Computed values

PET-OMat-S (machine-learned potential) run on YPdSi (space group P63/mmc) finished: atomic volume = 19.8 Å³/atom
DFT-PBEsol run on Ag2AlFeCl6I2 (space group P1), ferromagnetic (010) sheets with alternating magnetization finished: atomic volume = 30.5 Å³/atom
PET-OMAD-S (machine-learned potential) run on CuTa2Sb3 (space group P-4m2) finished: atomic volume = 19.2 Å³/atom
MACE-MPA-0 (machine-learned potential) run on GaAlSe2 (space group I4/mcm) finished: atomic volume = 24.1 Å³/atom
DFT-r2SCAN run on TiW2Al5 (space group P4/mmm), +0.5% uniaxial deformation along [110] finished: atomic volume = 15.2 Å³/atom
DFT-PBEsol run on Co3GeTe4 (space group I-42m), spins ferromagnetic finished: atomic volume = 23.6 Å³/atom
SevenNet-0 (machine-learned potential) run on Pb6Se5Te (space group C2/m), at 2 GPa finished: atomic volume = 29.7 Å³/atom
r²SCAN+rVV10 run on Ge3Cl2Br4 (space group P-3m1) finished: atomic volume = 27.8 Å³/atom
DFT-HSE06 run on ordered ZnS0.2Te0.8 (space group I-4) finished: atomic volume = 27.0 Å³/atom
MACE-MPA-0 (machine-learned potential) run on Ta3FePd (space group Cmme) finished: atomic volume = 16.2 Å³/atom
DFT-PBEsol run on Sc3CrHf3N8 (space group R-3m) finished: atomic volume = 11.5 Å³/atom
LAK run on chalcopyrite CdGeAs2, at 0.5 GPa finished: atomic volume = 26.6 Å³/atom